First-principles data

At the r2SCAN+rVV10 level, Pbca-ZrO$_2$ (antipolar orthorhombic polymorph) (epitaxially strained to the (101) plane of the polar phase at -1% biaxial strain, in its own lowest-energy orientation) shows an effective coordination number of Zr of 6.8, a mean bond length of Zr of 2.145 Å, an effective coordination number of O of 3.4 and a mean bond length of O of 2.143 Å.